Crystal & Space group & Case & Functional & Remark & Result \\
\hline
GaN (wurtzite), Mg content 12.5% and Ge content 12.5% of cation sites & - & stress-free, one quasi-random Ga36Mg6Ge6N48 cell, lowest unconstrained path found for polarization reversal in 48 formula units & LDA & not checked against measurements & ΔE$_{sw}$ (switching barrier) 104.6 meV per formula unit \\
gaseous SeH(hmds) & - & name: (bis(trimethylsilyl)amido)hydridoselenium & ωB97X-D3(BJ) & - & vibrational zero-point energy 6.500 eV \\
ZrO$_{2}$ in the tetragonal P42/nmc phase with 6.25% zinc and 6.25% tungsten substitution on the cation sublattice & - & stress-free, one quasi-random Zr28Zn2W2O64 cell & r2SCAN & not checked against measurements & pseudocubic lattice parameter, shortest axis 5.085 angstrom; intermediate-length cell edge in the pseudocubic setting 5.087 angstrom; maximum pseudocubic lattice parameter 5.272 angstrom \\
surface reaction SiBr$_{3}$CH$_{3}$* → SiBr$_{3}$* + CH$_{3}$* on the Si termination of HfSi(210) indexed with b < c < a & - & - & harmonic transition-state theory on r2SCAN+rVV10//rev-vdW-DF2 & the same calculation in rev-vdW-DF2 missed its lab check on barriers; the path may rise further; only an estimate, as no saddle converged; further bonds break past the saddle & log10 of the forward rate constant in s⁻¹ at 200 °C 11.0; log10 of the forward rate constant in s⁻¹ at 300 °C 11.2; log10 of the forward rate constant in s⁻¹ at 400 °C 11.3; log10 k$_{b}$ (s⁻¹ per site, unit coverages) at 300 °C 4.3; log10 γ at 300 °C, γ = reaction probability per gas-surface collision 0.0 \\
freestanding HfO$_{2}$ membrane with (111) faces and 6 cation layers, derived from the polar oIII polymorph (Pca2_1) & - & polar axis c, with 1 × (OH⁻ added on the positive face and H⁺ added on the negative face), doped with 1 Al for Hf and 1 interstitial H per 45 Å² cell, dopants in the outermost cation layer at the polarization's negative face & PBEsol on r2SCAN+rVV10 geometries & not checked against measurements; includes a lasting rearrangement of the host; sensitive to the arrangement of H & change in vacuum-level offset upon doping (positive-polarization face minus negative-polarization face) -0.74 eV \\
amorphous ZrO$_{2}$ film on amorphous Al$_{2}$O$_{3}$ & - & O atom (bonded to 1 H at 1.01 Å, 1 Al at 1.82 Å and 1 Zr at 2.41 Å; bonded to the added H; 1.0 Å into the amorphous Al2O3 from the interface) at interstitial H (charge +1; 1.8 Å into the amorphous Al2O3 from the interface) in a stack & PBEsol ΔSCF on HSE06 geometries & atoms' shifts narrowly missed their lab check; one small model of the interface; includes this model's interface dipole & O 1s core-level shift with respect to the mean binding energy in the interior of a-ZrO$_{2}$ without the defect 2.05 eV; O 1s initial-state shift with respect to the average binding energy in the interior of the amorphous ZrO$_{2}$ without the defect 1.04 eV; final-state shift ΔE$_{FS}$(O 1s) vs. the mean line inside a-ZrO$_{2}$ without the defect 1.01 eV \\
gas-phase reaction MoCp2 + SiH3OH → MoH(OSiH3)Cp2 & - & second reactant: a molecular model of a lone silanol, in its smallest model; surface modeled: silica & ωB97M-V//ωB97X-D3(BJ) & not checked against measurements & free enthalpy of reaction Δ$_{r}$G at 200 °C and 1 bar -5.5 kJ/mol; free enthalpy of reaction Δ$_{r}$G at 300 °C and 1 bar 14.0 kJ/mol; free enthalpy of reaction Δ$_{r}$G at 400 °C and 1 bar 33.4 kJ/mol \\
AlAs & F-43m & in shear on (110) along [1-10], other stresses relaxed & PBEsol & not checked against measurements; another distortion may set in much earlier & critical engineering shear strain at the stress peak 35 % \\
HCl-adsorbed a-InGaZnO$_{4}$ (7.7 HCl/nm², initially bare surface) & - & removal of one surface atom as H2O(g), 1.16 nm² cell & HSE06//r2SCAN+rVV10 & not checked against measurements; a rebuilt layer, which a real surface needn't reach; an upper bound; one patch of a glass that a learned potential made & minimum removal energy over the sites sampled, any ligands coming from the surface 1.26 eV \\
hexagonal MoP & P$\bar{6}$m2, #187 & free-standing (11$\bar{2}$0) slab, 1.13 nm thick,, 7 atomic layers, with 5.6 F atoms/nm² adsorbed in an ordered layer on the top face, 300 K, current along [0001] & RPBE on rescaled r2SCAN geometries & not checked against measurements; functionals differ widely on its moments & ballistic-limit G/W 8.08 G₀/nm; ballistic conductance per unit cross-sectional area 0.549 ×10¹⁵ S/m²; (G$_{bal}$/A)/(G$_{bal}$/A)_bulk 0.746; CRTA conductivity divided by the bulk value at identical τ 0.395 \\
baddeleyite (ZrO$_{2}$) & - & Rh replacing Zr, charge +1, spin 1, about C1 symmetry, nucleus: Zr with 7 O at 2.03 to 2.32 Å, 3.45 Å from the atom with the most spin & r2SCAN on HSE06 geometries & hardly checked against measurements for such a metal; the isotropic part lacks core polarization; in a test radical the isotropic part was over 25% off the all-electron value & ⁹¹Zr dipolar hyperfine term T (A∥ = a$_{iso}$ + 2T) -0.86 MHz \\
amorphous Ga-Zn mixed oxide with a molar Ga-to-Zn ratio of 1:5 & - & hydroxyl's O at interstitial H (charge +1) & LAK with a full core hole on r2SCAN geometries & such values missed their lab check; a learned potential made the glass; some sites include a lasting rearrangement of the glass & arithmetic mean of the oxygen K-edge onsets of 28 sites (defined at 0.25 Mb, 1 eV spectral broadening, energy axis calibrated with the measured ZnO peak) 533.58 eV; photon energy at which the O K-edge absorption cross-section rises to 0.25 Mb (lowest of 28 sites, 1 eV broadening, calibrated on the experimental ZnO peak) 532.79 eV; O K-edge onset (σ = 0.25 Mb, 1 eV broadening, calibrated to expt. ZnO peak, max. of 28 sites) 534.24 eV; standard deviation (1σ) of the O K-edge absorption onset over 28 sites 0.32 eV; photon energy at which the O K-edge cross-section first reaches 0.25 Mb, averaged over the 5 sites bonded to 1 Ga and 2 Zn (1 eV broadening, calibrated to the measured ZnO peak) 533.61 eV; site-averaged O K-edge XANES onset energy (19 sites with 3 Zn nearest neighbors, 0.25 Mb cross-section criterion, 1 eV broadening, energy scale aligned with the measured ZnO peak) 533.56 eV \\
clean Si(111)-(2×2) adatom–rest-atom surface & - & C atom (in CH3; bonded to 3 H, and to Si of the surface) of reacted AlMe3 (split into C2H6Al (on Si) and CH3 (on Si)), coverage 0.65 per nm² & r2SCAN on r2SCAN+rVV10 geometries & the real surface's full reconstruction is left out; other products may be lower & initial-state Bader charge of C (no core hole) -0.77 e; atoms-in-molecules (AIM) charge on C with the core vacancy present and its charge counted -1.39 e; change in adsorbate Bader electron population from the ground state to the core-hole state (overestimates electron transfer) 0.27 \\
amorphous In-Zn mixed oxide with a molar In-to-Zn ratio of 1:1 & - & O atom (bonded to 2 In and 2 Zn; to 1 In and 3 Zn without the defect; 2.38 Å from the defect) at interstitial H (charge -1; as H on metal; nearest metals Zn at 1.6 Å, In at 2.0 Å, Zn at 2.4 Å, Zn at 2.7 Å and Zn at 3.1 Å) & r2SCAN & not checked against measurements; a learned potential made the glass; usually not the lowest form at this charge; includes a lasting rearrangement of the glass; without the cell's charged background, about 0.2 eV higher per unit of positive charge; with the core hole its sign may differ & O 1s XPS binding energy shift (initial-state approximation) referenced to the mean of all O sites in the defect-free film -0.09 eV; O 1s binding energy shift without final-state effects, relative to the same atom in the absence of the defect -0.43 eV \\
dissociation of adsorbed Si(CH$_{3}$)$_{2}$(CHCH$_{2}$) into adsorbed Si(CH$_{3}$)(CHCH$_{2}$) and CH$_{3}$ on the (101) surface of θ-CuAl$_{2}$, Al/Cu-terminated & - & - & RPBE//rev-vdW-DF2 & not checked against measurements; the surface itself rearranges & energy change of the surface reaction, each species adsorbed on its own 0.39 eV \\
elementary step HI_ad → H_ad + I_ad on the Rh(111) surface in the presence of 9.9 coadsorbed CO per nm² & - & 1.01 nm² cell & rev-vdW-DF2 & - & iodine-hydrogen distance in the activated complex (bond being broken) 1.69 angstrom; magnitude of the TS imaginary frequency with the slab atoms held fixed 509 cm⁻¹; net charge on the adsorbate at the saddle point (Bader partitioning) 0.29 e; zero-point energy correction to the forward activation energy -0.03 eV \\
amorphous oxide with a metal composition of In:Ga:Zn = 3:2:1 & - & O atom (bonded to 2 In and 2 Ga; 2.74 Å from the defect) at an O vacancy with two H 2.1 and 4.1 Å away (charge +2; as one H on metal and a hydroxyl; the missing O was bonded to 1 In and 2 Ga; the metals nearest to the vacant site are Ga at 2.4 Å, In at 2.5 Å, Ga at 2.6 Å, In at 3.2 Å and In at 3.3 Å) & r2SCAN & not checked against measurements; a learned potential made the glass; without the cell's charged background, about 0.2 eV higher per unit of positive charge; with the core hole its sign may differ & O 1s XPS binding energy shift (initial-state approximation) referenced to the mean of all O sites in the defect-free film 0.69 eV; O 1s binding energy shift without final-state effects, relative to the same atom in the absence of the defect 0.30 eV \\
gaseous SiH2(OEt)2 & - & name: diethoxysilane & binary-encounter-Bethe (BEB) theory on G0W0 levels//ωB97X-D3(BJ) & not checked against measurements & rate coefficient for ionization by electron impact (Maxwell–Boltzmann distribution, k_BT_e = 2 eV) 2.5e-16 m³/s; rate coefficient for ionization by electron impact (Maxwell–Boltzmann distribution, k_BT_e = 3 eV) 2.5e-15 m³/s; rate coefficient for ionization by electron impact (Maxwell–Boltzmann distribution, k_BT_e = 5 eV) 2e-14 m³/s; rate coefficient for ionization by electron impact (Maxwell–Boltzmann distribution, k_BT_e = 10 eV) 1.2e-13 m³/s \\
zinc-blende SiC & - & P interstitial, charge +1, no free-carrier scattering, 1e20 defects/cm³ & r2SCAN + T-matrix and Boltzmann transport & this method missed its lab check on dopants that give free carriers; the defect's scattering is probably a little low; may not be converged in the phonon mesh & phonon thermal conductivity degradation (T = 300 K) 63 %; increase in thermal resistivity at room temperature 3.4 m K/kW \\
initially bare Ru(10-10), after adsorbing 13.1 N per nm² & - & 0.92 nm² cell & r2SCAN+rVV10 & a rebuilt layer, which a real surface needn't reach; r2SCAN+rVV10's magnetism here may be an artefact & initial mean Bader charge of surface Ru later bonded to 3 added N -0.04 e; avg. Bader partial charge, surface Ru carrying 3 added N, after modification 0.77 e; average initial length of the Ru–Ru back bonds left unbroken by the modification, for surface Ru atoms that bond to 3 added N 2.631 angstrom; post-modification average Ru–Ru back-bond distance (unbroken bonds) at surface Ru sites with 3 added N 2.814 angstrom \\
cubic GaAl$_{3}$P$_{4}$ & P$\bar{4}$3m, #215 & Br replacing P, an ordered alloy & r2SCAN & - & no. of unpaired e⁻ (charge +2) 0.0; no. of unpaired e⁻ (charge +1) 1; no. of unpaired e⁻ (charge 0) 0.0 \\
bixbyite In$_{2}$O$_{3}$ & - & Ga replacing In paired with Si replacing In, charge +1, C1 symmetry, local vibrational mode: the 3rd highest of 4 found about its light atoms & r2SCAN & its lab check passed, but had no case like this & ²⁸Si→³⁰Si isotope shift of the harmonic frequency for the defect's Si atom -10.6 cm⁻¹ \\
an extra Pd atom in amorphous Ta4N & - & relaxed from the largest voids, mean over sites & RPBE on r2SCAN geometries & the same calculation in r2SCAN missed its lab check; a learned potential made the glass; single hops understate the barrier to diffusion & migration barrier of the lowest-energy single hop, relative to its starting site 1.93 eV; insertion energy at the transition state of the easiest hop, with respect to bulk Pd 1.36 eV \\
amorphous Ga-Zn mixed oxide with a molar Ga-to-Zn ratio of 2:1 & - & O atom (neighbours Ga at 1.82 Å (which has 4 O), Ga at 1.83 Å (4 O), Zn at 2.02 Å (4 O); 2.28 Å from the defect) at an O vacancy (charge +2; the missing O was bonded to 3 Ga; nearest metals Ga at 2.3 Å, Ga at 2.4 Å, Ga at 2.7 Å, Zn at 2.9 Å and Ga at 3.1 Å) & LAK ΔSCF on r2SCAN geometries & not checked against measurements; a learned potential made the glass; includes a lasting rearrangement of the glass; without the cell's charged background, about 0.2 eV higher per unit of positive charge & O 1s binding energy relative to the average for oxygen in the defect-free film 0.55 eV \\
initially bare cubic TaN(100), then modified (added F: 1.3 per nm²) & - & recoil ejection of F from the surface, kick along the outward normal to the F atom, which has 1 F-Ta bond to the surface and is outermost, 0.77 nm² cell at 0 K, one trajectory after a recoil of 6.29 eV & r2SCAN molecular dynamics & the fragment may still share charge with the slab where its flight was stopped & potential energy change ΔV at 7 fs along the trajectory 1.29 eV; potential energy change ΔV at 15.13 fs along the trajectory 2.69 eV; potential energy change ΔV at 23.03 fs along the trajectory 3.51 eV; potential energy change ΔV at 33.92 fs along the trajectory 4.10 eV; potential energy change ΔV at 46.02 fs along the trajectory 4.42 eV \\
the reaction Si2H6* → SiH3SiH2* + H* on Si-terminated PtSi(011) (axes b < a < c) precovered with 4.4 PF3 per nm² & - & 1.58 nm² cell & RPBE//rev-vdW-DF2 & the layer has a lower arrangement that the search missed; the barrier may be too high, as the path starts above the reactants' lowest state; counts from the reactant's rearranged layer; the top may be too high, as its layer is in a higher form than the reactant's; the search may have missed a lower arrangement of the layer & E$_{a}$,app (from the gas-phase reactant) 2.38 eV; difference in gas-referenced transition-state energy between the covered and clean surfaces (covered − clean) 1.88 eV \\
tetragonal PbTiO$_{3}$ & - & Se replacing O, on the 1b site with 1 Ti neighbours at a mean 1.76 Å & DD-RSH-CAM & - & ε(0/+) − E$_{v}$ 1.04 eV; E$_{c}$ − ε(0/+) 2.82 eV \\
Zr(CH3)CpCl2 adsorbed on Al-terminated D023-ZrAl3(110) & - & - & r2SCAN+rVV10//rev-vdW-DF2 & the same calculation in rev-vdW-DF2 missed its lab check & energy of formation from Zr(s), CH$_{4}$(g), HCl(g) and H$_{2}$(g) 1.18 eV \\
C & Fd-3m & interstitial B, neutral, 1 unpaired electron & PBEsol (partly with r2SCAN force constants) + T-matrix & not checked against measurements; leaves out scattering by the defect's spin or reorientation; from a small supercell, whose images affect the defect strongly & ν$_{res}$, lowest resonant scattering frequency of phonons, sharp or broad, from phase shifts 8.8 THz \\
gaseous CFClI2 & - & name: chlorofluorodiiodomethane & G0W0@ωB97X-D3(BJ)//ωB97X-D3(BJ) & not checked against measurements & ionisation energy of occupied level 12, counted from the highest, degenerate levels grouped 20.7 eV; ionisation energy of occupied level 13, counted from the highest, degenerate levels grouped 22.1 eV; ionisation energy of occupied level 14, counted from the highest, degenerate levels grouped 23.5 eV; ionisation energy of occupied level 15, counted from the highest, degenerate levels grouped 27.3 eV; ionisation energy of occupied level 16, counted from the highest, degenerate levels grouped 39.0 eV \\
amorphous In-Ga-Zn oxide (In:Ga:Zn = 10:1:1) & - & O atom (neighbours Ga at 1.88 Å (which has 4 O), In at 2.10 Å (6 O), In at 2.25 Å (5 O), Zn at 2.44 Å (5 O); 3.33 Å from the defect) at an O vacancy (charge +2; the missing O was bonded to 3 In and 1 Ga; nearest metals Ga at 2.0 Å, In at 2.3 Å, In at 2.4 Å, In at 2.9 Å and In at 3.5 Å), 1 eV broadening, energy scale calibrated to ZnO's measured peak & LAK with a full core hole on r2SCAN geometries & not checked against measurements; a learned potential made the glass; includes a lasting rearrangement of the glass & O K-edge absorption intensity at the top of peak 1 of 3 (as a cross section) 0.90 Mb; oxygen K-edge photoabsorption cross section at peak 2 of 3 0.89 Mb; photoabsorption cross-section σ at the 3rd of 3 O K-edge peaks 0.94 Mb \\
clean GaN(10$\bar{1}$0) & - & B atom (in B2H6; bonded to 3 H, and to N of the surface) of reacted B2H6 (rearranged), coverage 1.01 per nm² & HSE06 ΔSCF on r2SCAN+rVV10 geometries & not checked against measurements; other products may be lower & B 1s core-level shift (CLS) from the line of B with bonds to 4 H and to B in gas-phase B$_{2}$H$_{6}$ -2.22 eV \\